When Sc5IrIn4 (P4/mmm) is calculated with DFT-PBEsol, the lattice constant a is 3.163 Å, the unit cell dimension c is 20.55 Å, the crystallographic density D_x is 7.079 g/cc, the average nearest-neighbor distance is 2.993 Å and the separation of the closest pair of atoms is 2.763 Å.
We ran DFT-r2SCAN on Sr2YRh4Sb3 (P-4m2) and found that its lattice constant a is 4.456 Å and its unit cell dimension c is 11.32 Å.
We ran DFT-r2SCAN on silver gallium telluride (P-4m2) and found that its lattice constant a is 4.333 Å and its unit cell dimension c is 6.544 Å.
We ran DFT-r2SCAN on CoAgAl2 (Fm-3m) and found that its lattice constant a is 6.011 Å.